Task: estimate the optB88-vdW result for SrCaZnN2 in Cmcm (remark: doubtful: it includes the strain energy of another functional's geometry).
Answer: enthalpy of mixing ΔH_mix from the I4/mmm end members Ca2ZnN2 and Sr2ZnN2 26.54 meV per atom